Simulation summary

Calculations on gaseous TaF5(NCMe) (name: (acetonitrile)pentafluorotantalum) with ωB97X-D3(BJ) yield a zero-point energy of 1.601 eV. Calculations on gaseous TiClBr3⁻ (doublet, anion of: tribromochlorotitanium) with ωB97X-D3(BJ) yield a zero-point energy of 0.102 eV, a lowest vibrational frequency in the harmonic approximation of 35 cm⁻¹ and a highest harmonic frequency of 412 cm⁻¹. With ωB97X-D3(BJ), we obtain for gaseous AlCl2(AsH3) (name: (arsine)dichloroaluminium) a zero-point energy of 0.757 eV, a lowest vibrational frequency in the harmonic approximation of 54 cm⁻¹ and a highest harmonic frequency of 2350 cm⁻¹. Calculations on gaseous RhCp(CO)(NCMe) (name: (acetonitrile)(carbonyl)(cyclopentadienyl)rhodium) with ωB97X-D3(BJ) yield a zero-point energy of 3.828 eV. With ωB97X-D3(BJ), we obtain for gaseous P(SiH3)⁻ (doublet, anion of: (silyl)phosphorus) a zero-point energy of 0.649 eV, a lowest vibrational frequency in the harmonic approximation of 388 cm⁻¹ and a highest harmonic frequency of 2099 cm⁻¹. Calculations on gaseous Re(OH)2⁺ (triplet, cation of: dihydroxorhenium) with ωB97X-D3(BJ) (remark: a ground state's spin is unsure) yield a zero-point energy of 0.741 eV, a lowest vibrational frequency in the harmonic approximation of 90 cm⁻¹ and a highest harmonic frequency of 3839 cm⁻¹. Calculations on gaseous TaCl5(AsH3)⁻ (doublet, anion of: (arsine)pentachlorotantalum) with ωB97X-D3(BJ) yield a zero-point energy of 0.845 eV. Calculations on gaseous Ga(O2CH)3⁺ (doublet, rearranged, cation of: tris(formato)gallium) with ωB97X-D3(BJ) yield a zero-point energy of 1.948 eV. With ωB97X-D3(BJ), we obtain for gaseous CHF=CH⁻ (singlet, anion of: 2-fluorovinyl radical) a zero-point energy of 0.799 eV, a lowest vibrational frequency in the harmonic approximation of 470 cm⁻¹ and a highest harmonic frequency of 3149 cm⁻¹. Calculations on gaseous TiF2⁻ (doublet, anion of: titanium difluoride) with ωB97X-D3(BJ) yield a zero-point energy of 0.073 eV. Calculations on gaseous Ti(NMe2)2(OH)⁺ (singlet, cation of: bis(dimethylamido)(hydroxo)titanium) with ωB97X-D3(BJ) yield a zero-point energy of 4.874 eV. With ωB97X-D3(BJ), we obtain for gaseous MoO2Cl2(AsH3)⁺ (doublet, cation of: (arsine)dichlorodioxomolybdenum) a zero-point energy of 0.930 eV.